Computed values

formula & symmetry & system & theory & remark & result & experiment \\
\hline
Tl2VCl5F & I4mm, tetragonal & - & hybrid DFT (HSE06) & - & magnetic moment 0.11 μB/atom & - \\
SrNi4O8 & R-3m, rhombohedral & Be(O) (site 1 of 2), sublattice concentration 1/16 & DFT (PBEsol) & - & DOS within ~0.4 eV of E_F 0.414 states/eV per atom; spin polarization ratio near the Fermi energy 31.70 %; net spin magnetic moment per cell 6.139 μ_B; largest atomic spin magnetic moment 1.531 μ_B & - \\
ordered ZnSnAs0.5PSb0.5 & P1, triclinic & - & r2SCANh & - & computed electronic band gap 0.98 eV & - \\
PtPdZn4 & C2/m, monoclinic & (110) face, d_slab = 13.4 Å & r2SCAN+SOC & - & DOS within ~0.2 eV of E_F 0.315 states/eV per atom & - \\
FrKCl2 & R-3m, rhombohedral & - & PBEsol+SOC & - & computed direct gap E_g,dir 4.435 eV & - \\
Ca2YAl9 & R-3m & neutral Ca-on-Al antisite (site 2 of 3), 48-atom cell & DFT (r2SCAN) & - & DOS within ~0.4 eV of E_F 0.396 states/eV per atom & - \\
WSnS3Se & Imm2 & (110) surface, 15.3 Å film & HSE12s & - & WF 5.73 eV & - \\
NbW3S7Se & Cm & Cl substituting for S (site 4 of 7), 1 in 14 & r2SCAN+D3(BJ) & - & DOS within ~0.4 eV of E_F 0.171 states/eV per atom & - \\
Sn2GeS2Se4 & C2/m, monoclinic & vanadium-on-tin substitution, sublattice concentration 1/6 & r2SCAN+D3(BJ)-ATM & - & substitutional energy -0.60 eV & - \\
TiPdP & Pnma, orthorhombic & (001) face, d_slab = 10.9 Å & HSE12s & - & computed electronic band gap 0.00 eV & - \\
Ra2ScCuO4 & P4/mmm & Sn substituting for Sc, 1 in 4 & hybrid DFT (HSE06) & - & computed largest gap near E_F 3.610 eV; computed occupied-unoccupied gap 0.000 eV & - \\
TlCoCl3 & P63/mmc, hexagonal & (10-10) face, d_slab = 5.9 Å & DFT (r2SCAN) & doubtful: the reference from which the result counts may be unsound & γ_surf 0.07 J/m^2 & - \\
Zr2InGa2 & P4/mbm, tetragonal & Al(Ga), sublattice concentration 1/12 & DFT (r2SCAN) & - & substitutional energy 0.34 eV & - \\
SnGe2 & Cmcm, orthorhombic & - & MS0 & - & DOS within ~0.4 eV of E_F 0.178 states/eV per atom & - \\
LaRhAsO & P4/nmm, tetragonal & (100) face, d_slab = 6.1 Å & DFT (PBEsol) & - & WF 3.69 eV & - \\
ferroelectric orthorhombic HfO2 & - & - & hybrid DFT (HSE06) & - & a 5.245 Å; cell length b 5.034 Å; lattice parameter c 5.061 Å; density ρ 10.46 g cm⁻³; mean NN distance 2.062 Å; closest atom–atom distance 2.035 Å & HfO2 (phase not stated): density = 10.108 g/cm³ (X-ray diffraction) \\